[r2SCAN] Ni₆Zn₅Al (space group P2/m): atomic volume = 11.6 Å³/atom
[r2SCAN] ordered Hf₀.₅Ti₀.₅ (space group Cmcm): atomic volume = 19.9 Å³/atom
[r2SCAN] SrLaMg₄Pt₂ (space group Amm2): atomic volume = 24.0 Å³/atom
[r2SCAN] Pd₈P₂Te (space group C2/m): atomic volume = 15.5 Å³/atom